Computed values

compound, system, functional, remark, result
substitutional W at the Ni site of the Σ5 (310)[001] symmetric tilt grain boundary in CsCl-type NiAl, one solute atom per 0.78 nm², r²SCAN, not checked against measurements, segregation energy from a substitutional site in bulk NiAl (negative if bound) (most stable site) -1.46 eV
Cu_Ni at the NiAl(110)/α-quartz SiO2(0001) coincidence interface with O-terminated SiO2, "substituting on the most open Ni site, one solute atom per 1.74 nm², matched at 15:8 surface cells, rotated by 30°, SiO2 strained by 2.9% and 0.8%", r²SCAN, "not checked against measurements; an idealized interface, with no sites tried inside the SiO2; the partner has distorted", segregation energy from a substitutional site in bulk NiAl (negative if bound) -0.46 eV